{"formula": "perovskite BaZrO3 with 1 Ga for Zr and 1 interstitial H in 8 formula units", "case": "lowest arrangement found, stress-free, space group P1, pseudocubic axes a ≤ b ≤ c", "xc": "GGA-PBEsol", "remark": "not checked against measurements; its symmetry isn't settled; includes local shifts around the defects", "mean Zr polar displacement ⟨ua⟩ [Å]": 0.006, "mean polar off-centring of zirconium along the b axis [Å]": 0.029, "avg. Zr polar shift ∥ c [Å]": 0.000, "ionic dipole moment per unit volume from formal charges [μC/cm²]": 0.9}